dried amorphous SiO₂ substrate with exposed, strained silicon sites and 1.4 × 10¹⁴ free OH groups per cm², surface Si atom (bonded to 4 O, and to O of the adsorbate; 1.5 Å below the adsorbate-free surface's top heavy atom) beside intact adsorbed acetic acid, adsorbate coverage of 0.69 per nm² | PBEsol ΔSCF on r²SCAN+rVV10 geometries (remark: its lab check passed, but had no case like this; one small patch, and a learned potential made the glass; the surface is metastable, as it has a lower form; at best metastable, as a reacted form is lower) | core-level Si 2p3/2 binding energy (from the vacuum level of the adsorbate-free surface, calibrated to one measured line) 109.41 eV | core-level Si 2p3/2 binding-energy shift (relative to the substrate's own line) 0.83 eV
an intermediate of the gas-phase ligand exchange HfF4 + AlI3 → HfF3I + AlFI2, singlet, with both the old and the new bonds, off the path | ωB97X-D3(BJ) | Hf-F distance (bond that the reaction breaks) 2.22 Å | Hf-F Mayer bond order (bond that the reaction breaks) 0.34 | Al-I distance (bond that the reaction breaks) 2.53 Å | Al-I Mayer bond order (bond that the reaction breaks) 0.89 | Hf-I distance (bond that the reaction forms) 3.04 Å | Hf-I Mayer bond order (bond that the reaction forms) 0.42
bixbyite indium oxide, substitutional Ru on the In site (RuIn), at the 8a Wyckoff position, CN = 6 (O), d_avg = 2.18 Å, growth conditions most favourable for incorporation, Δμ(Ru) = 0 eV, Δμ(In) = -1.94 eV, zero = pure element | r²SCAN with HSE06 band edges (remark: not checked against measurements) | formation energy with Fermi level at valence band top (charge +2) -3.65 eV | formation energy with Fermi level at valence band top (charge +1) -1.96 eV | formation energy with Fermi level in mid gap -1.04 eV
I* on Ni/Si-terminated NiSi(111) | optB88-vdW//rev-vdW-DF2 (remark: the same calculation in rev-vdW-DF2 missed its lab check on binding energies) | harmonic free energy of adsorption at 10 Pa (200 °C) -1.81 eV | harmonic free energy of adsorption at 10 Pa (300 °C) -1.61 eV | harmonic free energy of adsorption at 10 Pa (400 °C) -1.40 eV
Br adsorbed on clean NiAl(110), coverage 17.3 nm⁻², reaction Br(g) → Br(surface), 0.92 nm² supercell | r²SCAN+rVV10 (remark: this method missed its lab check; a rebuilt layer, which a real surface needn't reach) | mean reaction energy (from zero up to this coverage) -2.59 eV
beryllium oxide (BeO) in P6₃mc, #186, slip by 1/3[1-100] on (0001), glide set, 3% normal extension of the slip plane, enthalpy-type fault energy at the fixed normal stress this strain produces | LDA on r²SCAN geometries (remark: not checked against measurements) | unstable stacking fault energy (relaxed only along the normal) 1714 mJ/m² | fault energy after the whole slip (relaxed only along the normal) 55.4 mJ/m²
hydrogenated amorphous silicon carbonitride (SiCN:H) with 39% H (modelled as Si36N22C28H54), reaction Si-H + HBr → Si-Br + H2 of one molecule with one Si-H bond, at one 1.5 Å bond picked as typical, with the attacked Si bonded to 1 H, 1 N and 2 C, and the leaving H to 1 Si | transition-state theory on r²SCAN+rVV10 (remark: not checked against measurements; the glass is a bond-switching model; no tunnelling or back reaction) | log10 of the prefactor in s⁻¹ (including the zero-point term, 900 °C) 13.6
silicon carbide (SiC) in P6₃mc, #186, Se on Si's site at the double Shockley stacking fault (6,2) on (0001), 4H, Zhdanov notation read toward the Si face, charge state 0, relative to the same defect on the bulk cubic site | HSE06 on r²SCAN geometries (VASP) (remark: not checked against measurements; a lower structure may be missing) | site energy (0.9 Å from the fault's middle towards the anion face, in cubic stacking) 0.040 eV | site energy (1.6 Å from the fault's middle towards the cation face, in cubic stacking) 0.026 eV
cubic boron phosphide, substitutional C on the B site (CB), neutral charge state, 1 unpaired electron, defect concentration 1 × 10²⁰ cm⁻³ | PBEsol (partly with r²SCAN force constants) + T-matrix and Boltzmann transport (remark: the same calculation in r2SCAN missed its lab check; leaves out scattering by the defect's spin or reorientation; from a small supercell, whose images affect the defect strongly; sensitive to a small gap between the defect's levels) | mean phonon-defect scattering rate from the mass change alone (1.5 THz) 5.7e-05 ns⁻¹ | mean phonon-defect scattering rate from the mass change alone (2 THz) 0.00018 ns⁻¹ | mean phonon-defect scattering rate from the mass change alone (3 THz) 0.00098 ns⁻¹ | mean phonon-defect scattering rate from the mass change alone (4 THz) 0.0034 ns⁻¹ | mean phonon-defect scattering rate from the mass change alone (6 THz) 0.029 ns⁻¹ | mean phonon-defect scattering rate from the mass change alone (8 THz) 0.10 ns⁻¹
clean Mo(110) surface, reaction C4H10O3P* → C4H9* + HO3P* at a full inhibitor layer of butylphosphonic acid (bound by BuPO3H2 → PC4H10O3* + ½ H2; 5.9 per nm²), surface cell area 1.54 nm² | transition-state theory on optB88-vdW//r²SCAN+rVV10 (remark: r2SCAN+rVV10 missed its lab check on layers' densities and losses; a lower path may exist; a structure isn't fully relaxed; other bonds change too; with estimated vibrations) | log10 of the rate constant of the forward reaction in s⁻¹ (250 °C) -35.7
Si-Si scission by OH⁻(aq) (Si model cluster: SiF₃-Si(SiH₃)₃), explicit solvation by 3 further H2O, 1 mol dm⁻³ etchant, by an associative mechanism | r²SCAN-D4/SMD//B3LYP-D4 (remark: this method missed its lab check) | Gibbs energy of the product complex relative to the separated reactants (25 °C) -157.9 kJ/mol
a-In–Ga–Zn–O with cation ratio In:Ga:Zn = 2:1:1, Ga atom (bonded to 4 O; 3.59 Å from the defect) at an O vacancy holding two H (charge 0; as two H on metals; the missing O was bonded to 3 In and 1 Zn; nearest metals In at 2.0 Å, In at 2.2 Å, In at 2.3 Å, Zn at 3.1 Å and Ga at 3.6 Å) | r2SCAN (remark: not checked against measurements; a learned potential made the glass; with the core hole its sign may differ) | initial-state Ga 1s binding-energy shift (relative to its element's mean in the defect-free film) -0.26 eV | initial-state Ga 1s binding-energy shift (relative to the same atom without the defect) 0.13 eV
amorphous In-Zn oxide (In:Zn = 1:3), O atom (bonded to 2 In and 2 Zn; 2.88 Å from the defect) at an O vacancy (charge 0; the missing O was bonded to 1 In and 3 Zn; nearest metals Zn at 1.6 Å, Zn at 1.8 Å, In at 1.9 Å, Zn at 3.1 Å and Zn at 3.2 Å) | LAK on r²SCAN geometries (remark: such values missed their lab check; a learned potential made the glass; it may ionize in a larger cell) | quadrupole coupling C_Q of ¹⁷O -1.88 MHz
single Mo adatom on Cu(111) with 0.25 ML In substituted into the top layer | r²SCAN+rVV10 (remark: functionals disagree on its spin; the added element's arrangement is assumed) | distance to the nearest Cu atom (at its lowest site) 2.59 Å | height above the clean surface's outermost atom (at its lowest site) 1.28 Å | Bader charge (at its lowest site) 0.34 e | magnitude of its Hirshfeld spin moment (at its lowest site) 3.69 μB
monoclinic HfO2 in P21/c, Nb on Hf's site next to interstitial H, charge +1, C1 symmetry | HSE06 at r²SCAN's lattice | bond length H-O (at the defect) 0.977 Å | distance H···O (to the nearest acceptor that the defect's H faces) 1.916 Å
polar-face SiO₂/4H-SiC interface model 4, added O atom (bonded to 1 H at 0.96 Å and 1 C at 1.40 Å with an angle of 110°; 0.5 Å into the amorphous SiO2 from the interface at the Si face (0001) of 4H-SiC) at a C dangling bond (backed by three C, a C on a Si site of the top layer) with added OH (charge 0; 0.2 Å into the amorphous SiO2 from the interface at the Si face (0001) of 4H-SiC) in a stack | HSE06 ΔSCF (remark: atoms' shifts narrowly missed their lab check; one small model of the interface) | core-level O 1s binding-energy shift (relative to the mean line inside the amorphous SiO2 without the defect) -0.37 eV
Ru atom inserted into amorphous La₂Si₂O₇, q = +1, midgap Fermi level, mean over the most stable site in each supercell | PBEsol on r²SCAN geometries (remark: not checked against measurements; a learned potential made the glass) | solution energy (against bulk Ru) 3.32 eV | solution energy (against a free Ru atom) -4.45 eV
gallium arsenide (GaAs) in F4̄3m, #216, As vacancy at the Ga core of the 90° Shockley partial, Burgers vector 1/6⟨112⟩, line along ⟨110⟩, glide plane (111), core structure: glide set, with the double-period reconstruction, one defect per 16.0 Å of line | r2SCAN (remark: not checked against measurements; includes the potential of a charged line, which depends on the cell) | transition level above the bulk valence band (+1/0, at the core) 0.73 eV | transition level above the bulk valence band (0/-1, at the core) 0.77 eV
gaseous PdOCl, name: chlorooxopalladium | ωB97X-D3(BJ) | zero-point energy 0.084 eV
gaseous toluene⁺, doublet, cation of: toluene | ωB97X-D3(BJ) | shortest C-H bond length 1.093 Å | longest C-H bond length 1.111 Å | shortest C-C bond length 1.369 Å | longest C-C bond length 1.478 Å
gaseous GeCl2(OSiMe3), name: dichloro(trimethylsiloxo)germanium | ωB97M-V//ωB97X-D3(BJ) (remark: not checked against measurements) | adiabatic ionization energy 7.75 eV
bond scission in MoO(H₂O)(NH₂)* to give MoO(NH₂)* and H₂O* on a β-Mo₂N(001) slab terminated by Mo and N atoms | rev-vdW-DF2 (remark: the saddle is mainly another motion than the bond's breaking) | Mo-O distance in the transition state (breaking bond) 2.84 Å | magnitude of the transition state's imaginary frequency (rigid slab) 89 cm-1 | net Bader charge on the adsorbate in the transition state -0.59 e | zero-point correction to the forward barrier -0.05 eV
K–Cu pair (neutral atoms, isolated), head-on approach along the lowest potential curve found, at the stated c.m. energy | scalar-relativistic LDA (remark: not checked against measurements) | distance of closest approach (at 1 eV) 1.737 Å | distance of closest approach (at 3 eV) 1.609 Å | distance of closest approach (at 10 eV) 1.402 Å | distance of closest approach (at 30 eV) 1.181 Å | distance of closest approach (at 100 eV) 0.919 Å | distance of closest approach (at 300 eV) 0.702 Å
OSG network (SiCOH) of composition Si₂₇C₁₈O₄₅H₅₄ with 1.5 silicon atoms per CH3 group, reaction Si-O + H2S → Si-SH + H-O of one molecule with one Si-O bond, a single 1.63 Å bond, picked for its low TS energy, between the attacked Si (bound to 3 O, 1 C) and the leaving O (bound to 2 Si, bond angle 140°) | PBE0-D3(BJ) on r²SCAN+rVV10 geometries (remark: the glass is a bond-switching model) | calculated gap of the cell at Γ (before the molecule comes) 7.88 eV | calculated gap of the cell at Γ (with the molecule beside it, before it reacts) 6.49 eV | calculated gap of the cell at Γ (at the transition state) 6.37 eV | calculated gap of the cell at Γ (in the product) 6.90 eV